DFT results

* K3AuSe2 [R-3c]: r²SCAN+rVV10 elastic constant C11 29.6 GPa, elastic constant C12 15.8 GPa, elastic constant C13 14.3 GPa, elastic constant C33 40.0 GPa, elastic constant C44 8.7 GPa, elastic constant C14 0.3 GPa
* NiAuSb2 [P-3m1]: r²SCAN elastic constant C11 151 GPa, elastic constant C12 88.6 GPa, elastic constant C13 71.1 GPa, elastic constant C33 166 GPa, elastic constant C44 22.0 GPa, elastic constant C14 6.5 GPa
* Ca13 F43 Y6 [No. 146]: r²SCAN elastic constant C15 -7.5 GPa
* O6 Pd1 Se2 Sr1 [No. 15]: r²SCAN elastic constant C44 44.9 GPa, elastic constant C55 19.9 GPa, elastic constant C66 9.6 GPa, elastic constant C15 3.3 GPa, elastic constant C25 9.3 GPa, elastic constant C35 12.8 GPa